First-principles data

r2SCAN+SOC predicts that holes in TiHf<sub>7</sub>O<sub>16</sub> (P1) has a Seebeck coefficient (1e+18 cm⁻³ doping, 300 K) of 624 μV K⁻¹, a Seebeck coefficient (1e+19 cm⁻³ doping, 300 K) of 427 μV K⁻¹, a Seebeck coefficient (1e+20 cm⁻³ doping, 300 K) of 242 μV K⁻¹ and a Seebeck coefficient (1e+21 cm⁻³ doping, 300 K) of 111 μV K⁻¹.

HSE06+SOC gives holes in AlAgSiSe<sub>4</sub> (I-4) a Seebeck coefficient (1e+18 cm⁻³ doping, 300 K) of 620 μV K⁻¹, a Seebeck coefficient (1e+19 cm⁻³ doping, 300 K) of 424 μV K⁻¹, a Seebeck coefficient (1e+20 cm⁻³ doping, 300 K) of 237 μV K⁻¹ and a Seebeck coefficient (1e+21 cm⁻³ doping, 300 K) of 91 μV K⁻¹.

r2SCAN+SOC gives holes in Mg<sub>6</sub>GeO<sub>8</sub> (Fm-3m) a Seebeck coefficient (1e+18 cm⁻³ doping, 300 K) of 793 μV K⁻¹, a Seebeck coefficient (1e+19 cm⁻³ doping, 300 K) of 595 μV K⁻¹, a Seebeck coefficient (1e+20 cm⁻³ doping, 300 K) of 397 μV K⁻¹ and a Seebeck coefficient (1e+21 cm⁻³ doping, 300 K) of 204 μV K⁻¹.

HSE06+SOC predicts that holes in Pt<sub>2</sub>TlSe<sub>3</sub> (P-3m1) has a Seebeck coefficient (1e+18 cm⁻³ doping, 300 K) of 431 μV K⁻¹, a Seebeck coefficient (1e+19 cm⁻³ doping, 300 K) of 243 μV K⁻¹, a Seebeck coefficient (1e+20 cm⁻³ doping, 300 K) of 123 μV K⁻¹ and a Seebeck coefficient (1e+21 cm⁻³ doping, 300 K) of 39 μV K⁻¹.

r2SCAN+SOC gives electrons in scandium tungstate (Sc<sub>2</sub>W<sub>3</sub>O<sub>12</sub>) (Pbcn) a Seebeck coefficient (1e+18 cm⁻³ doping, 300 K) of -614 μV K⁻¹, a Seebeck coefficient (1e+19 cm⁻³ doping, 300 K) of -416 μV K⁻¹, a Seebeck coefficient (1e+20 cm⁻³ doping, 300 K) of -221 μV K⁻¹ and a Seebeck coefficient (1e+21 cm⁻³ doping, 300 K) of -63 μV K⁻¹.

r2SCAN+SOC predicts that electrons in Mo<sub>2</sub>BiAgO<sub>8</sub> (I-4m2) has a Seebeck coefficient (1e+18 cm⁻³ doping, 300 K) of -625 μV K⁻¹, a Seebeck coefficient (1e+19 cm⁻³ doping, 300 K) of -427 μV K⁻¹, a Seebeck coefficient (1e+20 cm⁻³ doping, 300 K) of -239 μV K⁻¹ and a Seebeck coefficient (1e+21 cm⁻³ doping, 300 K) of -90 μV K⁻¹.

r2SCAN+SOC gives n-type carriers in AgCuAl2Te4 (I-42m) (remark: The undoped crystal's own electrons and holes change the coefficient by 10 μV/K or more up to 10¹⁸ per cm³ at 900 K, and the second set's often at heavier doping and lower temperature too. Those values hang on the gap, and on giving electrons and holes the same relaxation time. r2SCAN usually makes a gap too narrow. HSE06 gives these bands a gap of 1.30 eV) a Seebeck coefficient (1e+18 cm⁻³ doping, 300 K) of -295 μV K⁻¹, a Seebeck coefficient (1e+19 cm⁻³ doping, 300 K) of -158 μV K⁻¹ and a Seebeck coefficient (1e+20 cm⁻³ doping, 300 K) of -70 μV K⁻¹.

HSE06 gives holes in Mo<sub>5</sub>Bi<sub>14</sub>O<sub>36</sub> (C2) (remark: The holes are so heavy that they may hop rather than move in bands, which the calculation assumes) a Seebeck coefficient (1e+18 cm⁻³ doping, 300 K) of 753 μV K⁻¹, a Seebeck coefficient (1e+19 cm⁻³ doping, 300 K) of 555 μV K⁻¹, a Seebeck coefficient (1e+20 cm⁻³ doping, 300 K) of 356 μV K⁻¹ and a Seebeck coefficient (1e+21 cm⁻³ doping, 300 K) of 156 μV K⁻¹.